DFT results

Q: What does r2SCAN+D3(BJ) give for ordered In₀.₂₅Al₀.₇₅Sb (P3m1, No. 156) (biaxially strained by +2% in the (112̄0) plane)?
A: The elastic strain energy is 8.391 meV per atom and the half-trace of the in-plane stress tensor (compression negative) is 2.144 GPa.

Task: estimate the PET-OMat-S (machine-learned potential) result for ThSi2-type Si₂Y (biaxially strained by +3% in the (110) plane).
Answer: elastic strain energy 16.73 meV per atom and half-trace of the in-plane stress tensor (compression negative) 4.515 GPa

Task: estimate the TM result for As₂B₃Sb (Imm2, No. 44) (uniaxially strained by +3% along [010], zero transverse strain).
Answer: elastic strain energy 11.46 meV per atom and σ (uniaxial, tension positive) 8.066 GPa

Task: estimate the r2SCAN result for chalcopyrite AgInTe₂ (uniaxial strain ∥ [110]: +2.25%).
Answer: elastic strain energy 2.054 meV per atom and σ (uniaxial, tension positive) 0.857 GPa

Q: What does r2SCAN give for MgZnO2 (Cmmm) (-0.75% biaxial strain in the (001) plane)?
A: The elastic strain energy is 0.597 meV per atom and the half-trace of the in-plane stress tensor (compression negative) is -1.030 GPa.

Task: estimate the LDA result for wurtzite BP (P63mc) (+0.8% uniaxial strain along [11-20]).
Answer: elastic strain energy 0.868 meV per atom and σ (uniaxial, tension positive) 3.261 GPa

Task: estimate the BLYP+U result for AlVO4 (F-43m) (+2% biaxial strain in the (001) plane).
Answer: elastic strain energy 3.876 meV per atom and half-trace of the in-plane stress tensor (compression negative) 1.432 GPa

Q: What does LDA give for InAlP2 (P-4m2) (+3% biaxial strain in the (100) plane, other dimensions held)?
A: The elastic strain energy is 22.35 meV per atom and the half-trace of the in-plane stress tensor (compression negative) is 5.024 GPa.

Q: What does HSE06 give for Br₆CsW (R3̄m, No. 166) (biaxially strained by +3% in the (0001) plane)?
A: The elastic strain energy is 1.684 meV per atom and the half-trace of the in-plane stress tensor (compression negative) is 0.181 GPa.

Task: estimate the r2SCAN+D3(BJ) result for Sb2Se2Te (R-3m) (-1% uniaxial strain along [0001]).
Answer: elastic strain energy 0.304 meV per atom and σ (uniaxial, tension positive) -0.303 GPa

Q: What does rVV10 give for 1T-Se₂Sn (uniaxial strain ∥ [112̄0]: +3%)?
A: The elastic strain energy is 5.133 meV per atom and the σ (uniaxial, tension positive) is 1.903 GPa.

Q: What does PET-OMAD-S+D3(BJ) (machine-learned potential) give for pyrochlore Lu2Ti2O7 (Fd-3m) (-0.5% uniaxial strain along [001])?
A: The elastic strain energy is 0.273 meV per atom and the σ (uniaxial, tension positive) is -1.583 GPa.

Task: estimate the PBEsol result for Au₂Ge₂ScY (P3m1, No. 156) (biaxially strained by +0.8% in the (0001) plane).
Answer: elastic strain energy 1.910 meV per atom and half-trace of the in-plane stress tensor (compression negative) 1.982 GPa

Q: What does PET-MAD-S 1.6 (machine-learned potential) give for Ga₂Te₅ (I4/m, No. 87) (biaxially strained by +1.2% in the (001) plane)?
A: The elastic strain energy is 0.973 meV per atom and the half-trace of the in-plane stress tensor (compression negative) is 0.380 GPa.

Task: estimate the r2SCAN result for AlInO₆W (P312, No. 149) (biaxially strained by -2% in the (101̄0) plane).
Answer: elastic strain energy 11.66 meV per atom and half-trace of the in-plane stress tensor (compression negative) -9.062 GPa

Task: estimate the MACE-MPA-0 (machine-learned potential) result for Ag₂O₃ (Fdd2, No. 43) (biaxially strained by -2% in the (100) plane).
Answer: elastic strain energy 3.470 meV per atom and half-trace of the in-plane stress tensor (compression negative) -2.137 GPa

Task: estimate the r2SCAN+D4 result for β-GaS (P63/mmc) (+1.5% uniaxial strain along [0001]).
Answer: elastic strain energy 0.672 meV per atom and σ (uniaxial, tension positive) 0.554 GPa

Q: What does rVV10 give for CdPb₃SSe₃ (Imm2, No. 44) (biaxially strained by +0.5% in the (001) plane)?
A: The elastic strain energy is 0.543 meV per atom and the half-trace of the in-plane stress tensor (compression negative) is 0.614 GPa.

Task: estimate the PET-MAD-S 1.6+D3(BJ) (machine-learned potential) result for C₃Ca₃Se (P6̄m2, No. 187) (biaxially strained by +1% in the (0001) plane).
Answer: elastic strain energy 1.873 meV per atom and half-trace of the in-plane stress tensor (compression negative) 1.614 GPa

Task: estimate the r2SCAN result for K₂S₄SnSr (I4̄2m, No. 121) (biaxially strained by -4.5% in the (001) plane).
Answer: elastic strain energy 20.42 meV per atom and half-trace of the in-plane stress tensor (compression negative) -2.977 GPa

Task: estimate the r2SCAN+D3(BJ) result for ordered Mg₀.₅Cd₀.₂₅Zn₀.₂₅O (I4̄2m, No. 121) (biaxially strained by +0.8% in the (001) plane).
Answer: elastic strain energy 0.380 meV per atom and half-trace of the in-plane stress tensor (compression negative) 0.591 GPa

Task: estimate the PET-OMAD-S (machine-learned potential) result for ordered Sn₀.₂₅Si₀.₂₅Ge₀.₅ (Pm, No. 6) (uniaxially strained by +2% along [010], zero transverse strain).
Answer: elastic strain energy 3.202 meV per atom and σ (uniaxial, tension positive) 2.006 GPa

Q: What does EAM (force field) give for WPd3 (I4/mmm) (+2% uniaxial strain along [110])?
A: The elastic strain energy is 1.675 meV per atom and the σ (uniaxial, tension positive) is 1.558 GPa.

Task: estimate the PBEsol result for wurtzite InSb (P6₃mc, No. 186) (shear strain of +5.4% between the [11̄00] and [0001] directions).
Answer: elastic strain energy 5.071 meV per atom and shear stress σs 0.877 GPa

Q: What does PBEsol give for O₆Pb₂SbY (C2/m, No. 12) (shear strain of +4.5% between the [001] and [010] directions)?
A: The elastic strain energy is 5.842 meV per atom and the shear stress σs is 2.954 GPa.

Q: What does spline MEAM (force field) give for alpha-W (uniaxially strained by +2.25% along [110], zero transverse strain)?
A: The elastic strain energy is 12.67 meV per atom and the σ (uniaxial, tension positive) is 10.79 GPa.

Q: What does GFN1-xTB (tight binding) give for Si₂Sn (I4₁/amd, No. 141) (biaxially strained by +1.6% in the (110) plane)?
A: The elastic strain energy is 3.830 meV per atom and the half-trace of the in-plane stress tensor (compression negative) is 1.517 GPa.

Task: estimate the GAM result for chalcopyrite As₂CdGe (uniaxial strain ∥ [110]: +3%).
Answer: elastic strain energy 4.462 meV per atom and σ (uniaxial, tension positive) 1.763 GPa

Q: What does HSE06 give for GaIn₂SeTe₂ (P3̄m1, No. 164) (under biaxial strain of +3% in the (112̄0) plane, other dimensions fixed)?
A: The elastic strain energy is 11.83 meV per atom and the half-trace of the in-plane stress tensor (compression negative) is 1.640 GPa.

Q: What does r2SCAN+D3(BJ) give for AgAuS (P2₁/m, No. 11) (biaxially strained by +1% in the (100) plane)?
A: The elastic strain energy is 0.876 meV per atom and the half-trace of the in-plane stress tensor (compression negative) is 0.623 GPa.

Q: What does r2SCAN give for rock salt CaO (shear strain of +3% between the [110] and [001] directions)?
A: The elastic strain energy is 3.069 meV per atom and the shear stress σs is 2.349 GPa.

Task: estimate the r2SCAN result for Rb2ZrCl2I4 (C2/m) (+0.5% biaxial strain in the (001) plane).
Answer: elastic strain energy 0.173 meV per atom and half-trace of the in-plane stress tensor (compression negative) 0.141 GPa